Simulation summary

Formula; Symmetry; System; observed; Theory; Remark; Ionization potential [eV]
HfO2; P42/nmc; (100) surface, 9.0 Å film; -; PW91; -; 4.98
WMoSeS₂Te; -; atomically thin sheet; -; DFT (PBE); doubtful; 5.89
WMoS₃Te; -; atomically thin sheet; -; r2SCAN meta-GGA; doubtful; 6.05
wurtzite gallium phosphide; -; (11-20) slab, 5.8 Å film; GaP (F-43m): ionisation energy = 5.86 eV; WC; -; 5.66
zinc-blende magnesium oxide; -; (110) slab, 8.0 Å film; MgO (Fm-3m): ionisation energy = 6.7 eV (MIES); DFT (PBE); -; 5.42
β-gallium(II) sulfide; P6₃/mmc; atomically thin sheet, 1 layer; GaS (P63/mmc): ionisation energy = 6.5 eV; optB88-vdW; -; 6.39
Sb₄S₃Se₃; P2/m; atomically thin sheet, 2 layers; -; HSE06@PBE; -; 5.40
NiWO4; P2/c; (001) surface, 7.4 Å film; -; r2SCAN meta-GGA; -; 6.86
boron phosphide; -; Al substitutional on B (AlB) in a sheet, 1 in 16; -; optB86b-vdW; -; 5.41
wurtzite magnesium selenide; P6₃mc; (10-10) slab, 14.6 Å film; -; PBE+D3(BJ); -; 6.21
vacancy-ordered double perovskite Cs2SnCl6; Fm-3m; (111) surface, 18.6 Å film; -; DFT-LDA; -; 6.84
4H-silicon carbide; P6₃mc; (10-10) slab, 10.7 Å film, hydrogen-capped; -; RPBE+D3; -; 4.95
zinc tantalate; C2; (001) slab, 5.8 Å film; -; HSE06@PBE; -; 7.28
α-titanium nitride bromide; -; atomically thin sheet, 2 layers; -; HSE06 hybrid DFT; -; 6.89
disilicon dinitride oxide; -; slab cut parallel to the (110) plane, about 14 Å thick; -; DFT-LDA; -; 6.96
beta-NaFeO2-type magnesium silicon nitride; -; (010) slab, 13.0 Å film; -; HSE06 hybrid DFT; -; 6.35
diamond-cubic germanium; Fd-3m; (001) slab, 8.5 Å film, hydrogen-capped; -; DFT (PBEsol); -; 4.80
cesium iodide; Fm-3m; (001) slab, 7.6 Å film; CsI (Pm-3m): ionisation energy = 6.4 eV (photoemission threshold); DFT (PBEsol); -; 5.48
GaAl₄As₅; I-4; (100) slab, 18.0 Å film; -; DFT (PBEsol); -; 4.99
CSi₂N₄; P2₁/m; (010) slab, 4.1 Å film; -; DFT (PBEsol); -; 5.56
barium carbonate; Pnma; (001) slab, 8.9 Å film; -; DFT-LDA; -; 4.37
Zr₄S₆TeSe; -; atomically thin sheet; -; DFT (PBEsol); -; 5.51
Sc₂GaN₃; I4/mmm; (001) slab, 19.7 Å film; -; DFT-LDA; -; 3.88
2H-tungsten ditelluride; -; atomically thin sheet, 4 layers; -; HSE06@PBE; doubtful: the step to a band edge, which was taken from another method's bands, may not hold here; 4.71